Calculated properties

Formula, Case, Theory, Remark, "F 1s BE shift, initial-state part (adsorbate-free surface WF added, reference: F bonded to S in gas-phase SF6) [eV]"
pristine aluminum (111) substrate, "F atom (in F3S, which has no bond to the surface; bonded to S; F-S 1.68 Å) of reacted SF6 (split into F3S (with no bond to the surface) and 3 × F (on Al)), surface coverage 0.91 nm⁻²", r2SCAN ΔSCF on r2SCAN+rVV10 geometries, not checked against measurements; other products may be lower, -2.36